First-principles data

| formula | space group | case | functional | remark | formation energy E<sub>f</sub> [eV] |
|---|---|---|---|---|---|
| Ti<sub>3</sub>N<sub>2</sub>O<sub>3</sub> | Cmcm | Li<sub>i</sub> (q = 0), 48-atom simulation cell, with respect to the elemental phases | PBE | doubtful: it includes the strain energy of another functional's geometry | -1.4 |